First-principles data

[r²SCAN] Ba₅SrLa₂Cd₈ (space group I4/mmm, No. 139), with the lattice vectors of Ba₅SrLa₂In₈: mean distance to the nearest neighbour = 3.542 Å, mean distance from the Cd site to its first shell of neighbours = 3.759 Å
[r²SCAN] Ru, shear strain of +2.25% between the [11̄00] and [0001] directions: mean distance to the nearest neighbour = 2.616 Å, shortest distance from Ru to its first shell of neighbours = 2.616 Å, longest distance from Ru to its first shell of neighbours = 2.709 Å